Within HSE06-D3(BJ)//r2SCAN+rVV10, the reaction O-H* + HfCp(NMe2)3 → O-Hf(C5H5)(NMe2)2* + HNMe2 (HfCp(NMe2)3 = (cyclopentadienyl)tris(dimethylamido)hafnium) at a full inhibitor layer of butanethiol (bound by BuSH + OH* → C4H9S* + H2O; 3.3 per nm²) on amorphous HfO2 with 6.7 OH per nm² (1.19 nm² cell) (remark: not checked against measurements; one patch of a glass that a learned potential made) is found to have a transition-state energy (relative to the separated reactants) of 0.70 eV, an activation barrier (from the adsorbed state) of 1.58 eV, a shift of the transition-state energy by the inhibitor (inhibited less uninhibited surface, each at its best site) of 2.44 eV, a reaction energy (from the separated reactants to the adsorbed products) of 0.04 eV and a reaction energy (from the separated reactants to the separated products) of -0.05 eV.